Calculated properties

Calculations on the gas-phase dissociative electron attachment e⁻ + MoF5(NCO) → MoF5⁻ + NCO with B2GP-PLYP-D3(BJ)//ωB97X-D3(BJ) (remark: not checked against measurements) yield a 0 K thermochemical threshold energy of -0.53 eV.
With r2SCAN-D4//ωB97X-D3(BJ), we obtain for the gas-phase ion-pair dissociation e⁻ + AsH(OH) → As(OH)⁺ + H⁻ + e⁻ (remark: not checked against measurements) a 0 K thermochemical threshold energy of 10.66 eV.
Calculations on the gas-phase dissociative electron attachment e⁻ + Ru(allyl)Br(CO)2 → RuBr(CO)2⁻ + allyl with ωB97M-V//ωB97X-D3(BJ) (remark: not checked against measurements) yield a 0 K thermochemical threshold energy of -0.24 eV.
Calculations on the gas-phase ion-pair formation e⁻ + styrene → Ph⁻ + C2H3⁺ + e⁻ with ωB97M-V//ωB97X-D3(BJ) (remark: not checked against measurements) yield a 0 K thermochemical threshold energy of 12.27 eV.
Calculations on the gas-phase ion-pair formation e⁻ + HfCl3(SMe) → HfCl3⁺ + SMe⁻ + e⁻ with r2SCAN-D4//ωB97X-D3(BJ) (remark: not checked against measurements) yield a 0 K thermochemical threshold energy of 9.89 eV.
Calculations on the gas-phase reaction e + TaCl4 → TaCl3 + Cl⁺ + 2e with B2GP-PLYP-D3(BJ)//ωB97X-D3(BJ) (remark: not checked against measurements; a ground state's spin is unsure) yield a 0 K thermochemical threshold energy of 17.28 eV.
With B2GP-PLYP-D3(BJ)//ωB97X-D3(BJ), we obtain for the gas-phase dissociative ionization e⁻ + HfCp2H → HfCp2⁺ + H + 2 e⁻ (remark: not checked against measurements) a 0 K thermochemical threshold energy of 8.62 eV.
With B2GP-PLYP-D3(BJ)//ωB97X-D3(BJ), we obtain for the gas-phase ion-pair formation e⁻ + SiH2(NCMe) → SiH(NCMe)⁺ + H⁻ + e⁻ (NCMe: acetonitrile) (remark: not checked against measurements) a 0 K thermochemical threshold energy of 8.71 eV.
With CCSD(T)//ωB97X-D3(BJ), we obtain for the gas-phase reaction e + HfHCl → HfCl + H⁺ + 2e (remark: not checked against measurements) a 0 K thermochemical threshold energy of 16.41 eV.
With CCSD(T)//ωB97X-D3(BJ), we obtain for electron-impact ion-pair formation from gas-phase Ga(GeH3)Cl2 producing GaCl2⁻ and GeH3⁺ (remark: not checked against measurements) a 0 K thermochemical threshold energy of 7.76 eV.
Calculations on the gas-phase dissociative electron attachment e⁻ + AuMe → Au⁻ + CH3 with CCSD(T)//ωB97X-D3(BJ) (remark: not checked against measurements) yield a 0 K thermochemical threshold energy of 0.39 eV.
With CCSD(T)//ωB97X-D3(BJ), we obtain for the gas-phase dissociative electron attachment e⁻ + SiH2(OMe2) → SiH2⁻ + Me2O (remark: not checked against measurements) a 0 K thermochemical threshold energy of -0.24 eV.
Calculations on the gas-phase dissociative ionization e⁻ + AlHPh → AlH + Ph⁺ + 2 e⁻ with B2GP-PLYP-D3(BJ)//ωB97X-D3(BJ) (remark: not checked against measurements) yield a 0 K thermochemical threshold energy of 10.67 eV.
With PBE0-D3(BJ)//ωB97X-D3(BJ), we obtain for the gas-phase dissociative ionization e⁻ + c-C4H2F6 → C4H2F5 (SMILES F[C]1CC(F)(F)C1(F)F) + F⁺ + 2 e⁻ (parent molecule: 1,1,2,2,3,3-hexafluorocyclobutane) a 0 K thermochemical threshold energy of 22.31 eV.
Calculations on the gas-phase reaction e + SbF2Br → SbFBr + F⁺ + 2e with PBE0-D3(BJ)//ωB97X-D3(BJ) (remark: not checked against measurements) yield a 0 K thermochemical threshold energy of 22.03 eV.
With CCSD(T)//ωB97X-D3(BJ), we obtain for the gas-phase DEA channel SiH3(NSi2H6) + e⁻ → SiH3 + NSi2H6⁻ (remark: not checked against measurements) a 0 K thermochemical threshold energy of 1.66 eV.
Calculations on dissociative electron attachment to gas-phase SiHFClBr yielding SiHClBr⁻ + F with ωB97M-V//ωB97X-D3(BJ) (remark: not checked against measurements) yield a 0 K thermochemical threshold energy of 4.05 eV.
With PBE0-D3(BJ)//ωB97X-D3(BJ), we obtain for dissociative electron attachment to gas-phase SiHBr2I yielding Br⁻ and SiHBrI (remark: not checked against measurements) a 0 K thermochemical threshold energy of 0.48 eV.
With r2SCAN-D4//ωB97X-D3(BJ), we obtain for the gas-phase dissociative ionization e⁻ + Rh(SiH3)(CO)3 → Rh(SiH3)(CO)2 + CO⁺ + 2 e⁻ (remark: not checked against measurements) a 0 K thermochemical threshold energy of 15.36 eV.
With CCSD(T)//ωB97X-D3(BJ), we obtain for the gas-phase ion-pair formation e⁻ + nBu → 1-C4H8⁺ + H⁻ + e⁻ (parent molecule: butyl radical) (remark: not checked against measurements) a 0 K thermochemical threshold energy of 10.22 eV.
With B2GP-PLYP-D3(BJ)//ωB97X-D3(BJ), we obtain for dissociative electron attachment to gas-phase IrOI2 yielding O⁻ and IrI2 (remark: not checked against measurements) a 0 K thermochemical threshold energy of 3.42 eV.
Calculations on dissociative electron attachment to gas-phase InFBr yielding InF⁻ + Br with r2SCAN-D4//ωB97X-D3(BJ) (remark: not checked against measurements) yield a 0 K thermochemical threshold energy of 1.16 eV.
With B2GP-PLYP-D3(BJ)//ωB97X-D3(BJ), we obtain for the gas-phase dissociative electron attachment e⁻ + Ti(NMe2)(OH)3 → Ti(NMe2)(OH)2 + OH⁻ (remark: not checked against measurements) a 0 K thermochemical threshold energy of 2.92 eV.
With r2SCAN-D4//ωB97X-D3(BJ), we obtain for the gas-phase electron-impact dissociative ionization e + RhBr2 → RhBr⁺ + Br + 2e (remark: not checked against measurements; includes a large, rough spin-orbit shift) a 0 K thermochemical threshold energy of 11.49 eV.
With r2SCAN-D4//ωB97X-D3(BJ), we obtain for the gas-phase electron-impact dissociative ionization RuH(CO)2 + e⁻ → CO⁺ + RuH(CO) + 2e⁻ (remark: not checked against measurements) a 0 K thermochemical threshold energy of 15.73 eV.
Calculations on O atom loss on electron ionization of gaseous CH3OO leaving a rearranged OCH3⁺ cation and 2 free electrons (parent molecule: methylperoxyl radical) with ωB97M-V//ωB97X-D3(BJ) (remark: not checked against measurements) yield a 0 K thermochemical threshold energy of 9.80 eV.
With B2GP-PLYP-D3(BJ)//ωB97X-D3(BJ), we obtain for the gas-phase ion-pair formation e⁻ + AlCl3(PMe3) → AlCl2(PMe3)⁺ + Cl⁻ + e⁻ (remark: not checked against measurements) a 0 K thermochemical threshold energy of 7.35 eV.
Calculations on the gas-phase reaction e + CF3CH2 → CF3CH + H⁺ + 2e (parent molecule: 2,2,2-trifluoroethyl radical) with r2SCAN-D4//ωB97X-D3(BJ) (remark: not checked against measurements) yield a 0 K thermochemical threshold energy of 18.27 eV.
With B2GP-PLYP-D3(BJ)//ωB97X-D3(BJ), we obtain for the gas-phase dissociative electron attachment e⁻ + Se(CF3)2 → Se(CF3)⁻ + CF3 (remark: not checked against measurements) a 0 K thermochemical threshold energy of -0.32 eV.
Calculations on dissociative ionization of gaseous SiCl3(OSiH3) by electron impact to give SiCl3, rearranged SiH3O⁺ and 2 outgoing electrons with CCSD(T)//ωB97X-D3(BJ) (remark: not checked against measurements) yield a 0 K thermochemical threshold energy of 12.05 eV.
With ωB97M-V//ωB97X-D3(BJ), we obtain for the gas-phase ion-pair formation e⁻ + SnCl(NH2)3 → Sn(NH2)3⁺ + Cl⁻ + e⁻ (remark: not checked against measurements; a structure keeps a stray imaginary mode) a 0 K thermochemical threshold energy of 6.92 eV.
Calculations on the gas-phase DEA channel RhH(CO)2 + e⁻ → RhH(CO)⁻ + CO with r2SCAN-D4//ωB97X-D3(BJ) (remark: not checked against measurements) yield a 0 K thermochemical threshold energy of 0.63 eV.